Simulation summary

HfTiFeIr(110) (F-43m), 4.4 Å slab | r2SCAN (remark: doubtful: it includes the strain energy of another functional's geometry) | surface energy: 2.11 J/m²
Hf2CrN3 (Immm), neutral interstitial B (B_i), calculated in a cell of 30 atoms | PBEsol | density of states within about 0.4 eV of the Fermi level: 0.332 states/eV per atom | spin polarisation near the Fermi level: -13.70 % | net spin moment of the cell: 8.073 μB | largest spin moment on one atom: 2.240 μB
Au5Ag2In6Sb2 (P1), neutral Sb vacancy (10-fold site), 30-atom cell | PBEsol | density of states within about 0.4 eV of the Fermi level: 0.369 states/eV per atom
Tl2HgSe2(010) (Pbam), 5.7 Å slab | HISS | electron affinity: 3.55 eV
TiCu2(010) (Cmcm), 11.3 Å slab | HSEsol | density of states within about 0.4 eV of the Fermi level: 0.405 states/eV per atom
Nb3PdS6(11-20) (R-3), 11.6 Å slab | PBEsol | density of states within about 0.2 eV of the Fermi level: 0.481 states/eV per atom
ordered CdSe0.25S0.25Te0.5 (Pm) | PBEsol | mean distance from Se to its 4 nearest neighbours: 2.674 Å | mean distance from S to its 4 nearest neighbours: 2.583 Å
Ca2MgZn3 (R-3m), neutral Ca-on-Mg antisite, 24-atom cell | r2SCAN | density of states within about 0.4 eV of the Fermi level: 0.559 states/eV per atom
Ba2Sr2P2O (I4/mmm) | LDA (remark: without LO-TO splitting) | highest zone-center phonon frequency: 356 cm⁻¹
Ca3Ni2Sn4 (C2/m), Ga substituting for Sn (9-fold site), 1 in 16 | PET-OMAD-S (machine-learned potential) | substitution energy: 0.22 eV
MoPt3 (P4/mmm), Re at the Mo position (Re_Mo), on 1 of 9 sublattice sites | r2SCAN | lattice constant a: 2.749 Å | lattice constant c: 8.046 Å | mean distance from the doped site to its 12 nearest neighbours: 2.731 Å | change in volume per atom: -0.149 %
FeSnPb (Ima2) | SevenNet-l3i5 (machine-learned potential) | bulk modulus: 86 GPa
Co2Pt6Ni (Fmmm), (010) surface, 11.2 Å film | PBEsol | surface energy: 1.99 J/m²
Sc2Co2Si (Immm), (100) surface, 7.5 Å film | r2SCAN | surface energy: 1.93 J/m²
Tl2Pd3Se4 (Fmmm) | r2SCAN | lattice constant a: 6.258 Å | lattice constant b: 11.34 Å | lattice constant c: 12.52 Å
Sr2In3Bi2(100) (C2/m), 16.8 Å slab | MS1 (remark: doubtful: it includes the strain energy of another functional's geometry) | surface energy: 0.41 J/m²
Ga2GeO5 (Cmcm) | HSE06 | lattice constant a: 3.640 Å | lattice constant b: 9.773 Å | lattice constant c: 9.600 Å | density: 5.681 g/cm³ | mean distance to the nearest neighbour: 1.869 Å | shortest distance between two atoms: 1.810 Å [observed: Ga2GeO5 (Pnnm): density = 4.98 g/cm³]
WMo8 (I4/mmm), neutral interstitial C (C_i), calculated in a cell of 27 atoms | HSE06 | density of states within about 0.4 eV of the Fermi level: 0.492 states/eV per atom
Pt4CoNi3Ga4 (P-1) | HSE06 | net magnetic moment: 0.32 μB per atom
PtS (P42/mmc), Ca substituting for Pt, 1 in 16 | HSE06 | calculated widest gap near the Fermi level: 1.582 eV | calculated gap between filled and empty levels: 1.582 eV [observed: PtS (tetragonal, B17, P42/mmc): band gap = 0.64 eV (polycrystal, thermal gap, p-type)]
CaZnSbH (R-3m), Te at the Sb position (Te_Sb), on 1 of 8 sublattice sites | r2SCAN | substitution energy: 0.20 eV
WRhPt(010) (Imm2), 9.7 Å slab | PBEsol | work function: 4.97 eV
NpAsSe (P4/nmm), neutral As vacancy (V_As), calculated in a cell of 24 atoms | r2SCAN | density of states within about 0.4 eV of the Fermi level: 0.641 states/eV per atom | spin polarisation near the Fermi level: 82.59 % | largest spin moment on one atom: 3.759 μB
CaIr2GaSi (P4/nmm) | PET-MAD-S 1.6 (machine-learned potential) | elastic constant C44: 49.82 GPa | Poisson's ratio (Hill average): 0.336 | longitudinal speed of sound in a polycrystal: 4.620 km/s | transverse speed of sound in a polycrystal: 2.294 km/s | elastic Debye temperature: 296.5 K
Co2PtNi3Al6, (100)-oriented slab, approximately 12 Å in thickness, {102}-oriented in the parent tetragonal frame, ruthenium in place of the outermost cobalt | HSE12 | net magnetic moment: 0.18 μB per atom
NbSe2 (P63/mmc), Sb substituting for Se (site 2 of 2), 1 in 32 | r2SCAN+D3(BJ) | substitution energy: 2.05 eV
AuNi5Te8 (I-4m2), neutral Te vacancy (V_Te) (next to 4 Ni), 28-atom simulation cell, with respect to the elemental phases | r2SCAN | formation energy: 1.83 eV
Ca2MgNi2 (Immm), (100) surface, 8.3 Å film | r2SCAN | work function: 3.09 eV
BaAu(100) (Pnma), 12.4 Å slab | HSE06 | calculated band gap: 0.00 eV
gamma-TeO2, H at the O position (H_O) (next to 1 Te), on 1 of 16 sublattice sites | PBEsol | net spin moment of the cell: 0.999 μB | largest spin moment on one atom: 0.238 μB
Zn7Al (Fm-3m), neutral Al on the Zn site (Al_Zn) (next to 2 Al and 10 Zn), Al-rich case, periodic cell with 32 atoms | r2SCAN | formation energy: 0.04 eV
Mg6CdZnO8 (Cmmm) | LDA | calculated widest gap near the Fermi level: 1.646 eV | calculated gap between filled and empty levels: 1.646 eV